Simulation summary

Compound  Symmetry  System  Functional  Result
CaCl2·6H2O  P321  -  r2SCAN+rVV10  rms displacement along one axis at 0 K (Ca) 0.053 Å; rms displacement along one axis at 0 K (O) 0.075 Å; rms displacement along one axis at 0 K (H) 0.152 Å; rms displacement along one axis at 0 K (Cl) 0.066 Å
Ba2V4Te3O18  C2/c  on the r2SCAN structure  G0W0 from r2SCAN  calculated least direct gap 4.73 eV
AuBr$_{2}$K$_{5}$O$_{2}$  Pbam  -  r2SCAN+rVV10  field gradient Vzz (Au) -58.3 ×10²¹ V/m²; field gradient's asymmetry (Au) 0.08; quadrupole coupling size (Au) 771 MHz; highest NQR line (Au) 386 MHz
K2CuGa3Se6  C2/c  on the r2SCAN+rVV10 structure  G0W0 from HSE06  calculated least direct gap 3.07 eV